At the r2SCAN+rVV10 level, bis(ethylcyclopentadienyl)manganese adsorbed on bare (0001) face of ruthenium (lateral cell area: 1.01 nm²) (remark: crowded by its periodic images; the adsorbed molecule has a nearly broken bond) shows a d$_{min}$(Mn_molecule–Ru_surface) of 2.42 Å, a d$_{min}$(C_molecule–Ru_surface) of 2.24 Å, a percentage elongation of the most stretched Mn-C bond of the adsorbate of 64 % and a net molecular charge in the adsorbed state (Bader partitioning) of -0.20 e.